Computed values

We ran PET-OMat-S (machine-learned potential) on Ta2W4CN5 (P3m1) (remark: without LO-TO splitting) and found that its maximum zone-center phonon frequency (no LO-TO splitting) is 681 1/cm.

We ran r²SCAN on a two-dimensional structure of MoS2 (remark: without LO-TO splitting) and found that its maximum zone-center phonon frequency (no LO-TO splitting) is 468 1/cm.

When B2 PtTi (at p = 3 GPa) is calculated with MEAM (force field) (remark: without LO-TO splitting), the maximum zone-center phonon frequency (no LO-TO splitting) is 269 1/cm.

We ran PET-OMat-S+D3(BJ) (machine-learned potential) on 1T-SnSe2 (P-3m1) (+2.25% uniaxial strain along [11-20], other dimensions held) (remark: without LO-TO splitting) and found that its maximum zone-center phonon frequency (no LO-TO splitting) is 239 1/cm.

We ran PET-OMat-S (machine-learned potential) on hexagonal Hg2La (P6/mmm) ((0001) biaxial strain, ε = -2%) (remark: without LO-TO splitting) and found that its maximum zone-center phonon frequency (no LO-TO splitting) is 120 1/cm.

When Ca3Ce3CdPb (R-3m) is calculated with MACE-MPA-0 (machine-learned potential) (remark: without LO-TO splitting), the maximum zone-center phonon frequency (no LO-TO splitting) is 224 1/cm.

When orthorhombic ordered Mg0.25Hg0.75O (Amm2) is calculated with MACE-MPA-0 (machine-learned potential) (remark: without LO-TO splitting), the maximum zone-center phonon frequency (no LO-TO splitting) is 502 1/cm.

We ran PET-OMat-S (machine-learned potential) on trigonal ordered Cd0.5Mg0.5S (P3m1) (remark: without LO-TO splitting) and found that its maximum zone-center phonon frequency (no LO-TO splitting) is 316 1/cm.